Compound  Space group  Functional  Remark  Enthalpy of formation [eV atom⁻¹]
ordered Cd$_{0.5}$Zn$_{0.5}$Se  P3m1  MACE-MPA-0 (machine-learned potential)  -  -0.7
ordered Sn$_{0.25}$Si$_{0.75}$C  P3m1  PBEsol+SOC  doubtful: it includes the strain energy of another functional's geometry  0.1
Al$_3$As$_2$Ga$_2$P$_3$  Cm  SevenNet-0 (machine-learned potential)  -  -0.5
CdSnTe$_2$  R$\bar{3}$m  PBE  -  -0.3
ordered Ge$_{0.875}$Si$_{0.125}$  Pmn2$_1$  LDA  -  0.0
ordered InP$_{0.375}$As$_{0.625}$  Amm2  PBEsol  -  -0.2
ordered HgSe$_{0.8}$Te$_{0.2}$  I$\bar{4}$m2  r2SCAN+D4  doubtful: it includes the strain energy of another functional's geometry  -0.2
N$_2$ScY  P2/m  PBEsol  -  -1.9
ordered Sn$_{0.4}$Si$_{0.6}$C  R3m  rev-vdW-DF2  -  0.7
ordered HgS$_{0.5}$Se$_{0.5}$  P3m1  r2SCAN  doubtful  -0.2
CIn$_2$NTi$_4$  P$\bar{3}$m1  PET-OMat-S (machine-learned potential)  -  -0.9
LiNbO3-type FeGaO$_3$  -  SCAN  not the ground state; doubtful: it includes the strain energy of another functional's geometry  -1.8
NbO$_6$Pb$_2$Sc  Amm2  PBE  -  -2.3
Co3Ni  P63/mmc  PET-OMat-S (machine-learned potential)  -  0.0
InAsAlN3  P21  PBE  -  -0.2
Sb$_7$V$_3$  Im$\bar{3}$m  LDA  -  0.0